r2SCAN+D3(BJ) predicts that ReSTe [R3m] has a formation energy of -0.08 eV/atom. DFT (PBEsol) predicts that AsTe [Fm3̄m] (+0.5% biaxial strain in the (111) plane) (remark: doubtful) has a density of states within about 0.2 eV of the Fermi level of 0.536 states/eV per atom and a mean Fermi velocity of 14.78 10⁵ m/s. DFT (PBEsol) gives Cs₂PdI₆ [I4/mmm] (+1% biaxial strain in the (001) plane) (remark: doubtful: the gap is so narrow that the bands may be inverted) an electron effective mass of 0.15 m_e. rigid-ion Morse (force field) predicts that MgZnSn₄O₁₀ [Amm2] has a lowest optical phonon at the zone centre (negative if imaginary) of 60.49 cm⁻¹.